Computed values

Crystal, Space group, Case, Theory, Remark, Result
Ag, "Fm-3m, no. 225", -, DFT (r2SCAN), not checked against measurements, squared free-carrier (Drude) plasma energy 87.0 eV²
an extra Ru atom in amorphous La2Si2O7, -, "charge 0, mean over cells' lowest sites", HSE06 on r2SCAN geometries, not checked against measurements; a learned potential made the glass, solution energy relative to an isolated Ru atom -2.07 eV